{"formula": "otherwise H-covered Si(001)-2×1", "case": "reaction C2H5* → H* + C2H4(g) (β-hydride elimination; the group's β H atom goes to the Si atom that bore the alkyl) at the two atoms of one dimer (Si-C2H5 and Si-H), 2.36 nm² cell", "xc": "r2SCAN+rVV10", "R(H-Si) in the transition-state geometry, new bond [angstrom]": 1.60, "TS bond length of the C–H bond that is cleaved [angstrom]": 1.89, "transition-state interatomic distance of the Si–C bond broken in the reaction, smaller of two values [angstrom]": 2.23, "R(Si-C) in the transition-state geometry, longer of the two bonds broken [angstrom]": 2.39, "lower bound on the magnitude of the imaginary frequency at the transition state [cm^-1]": 484}
{"formula": "hydroxylated (101) surface of α-cristobalite SiO2, 4.9 OH nm⁻², all single silanols", "case": "reaction O-H* + Si2H6 → O-SiH3* + SiH4 (first ligand exchange), surface cell area 1.63 nm²", "xc": "r2SCAN+rVV10", "R(H-Si) in the transition-state geometry, new bond [angstrom]": 2.14, "R(Si-O) in the transition-state geometry, new bond [angstrom]": 1.82, "TS bond length of the O–H bond that is cleaved [angstrom]": 1.06, "R(Si-Si) in the transition-state geometry, bond broken [angstrom]": 2.72, "lower bound on the magnitude of the imaginary frequency at the transition state [cm^-1]": 581}
{"formula": "otherwise clean Si0.5Ge0.5(001)(2×1) of an unrelaxed epilayer lattice-locked to silicon, −2.0% biaxial strain", "case": "reaction GeH2* → GeH* + H* (decomposition of an adsorbed fragment; the group's H moves to a surface Si atom that is two bonds from its site) bridging the two atoms of one dimer (Si and Si), surface cell area 2.36 nm²", "xc": "r2SCAN+rVV10", "remark": "one random arrangement of the alloy", "R(H-Si) in the transition-state geometry, new bond [angstrom]": 1.70, "TS bond length of the Ge–H bond that is cleaved [angstrom]": 1.93, "lower bound on the magnitude of the imaginary frequency at the transition state [cm^-1]": 527}